DFT results

Within PBE+D3(BJ), an atomically thin sheet of monoclinic SnHfS<sub>2</sub>Se<sub>2</sub> in C2/m (1-layer) is found to have a work function of 5.87 eV.
Within SCAN, monoclinic ordered Sn<sub>0.375</sub>Si<sub>0.375</sub>Ge<sub>0.25</sub> in Cm is found to have a volume of 26.0 Å³/atom.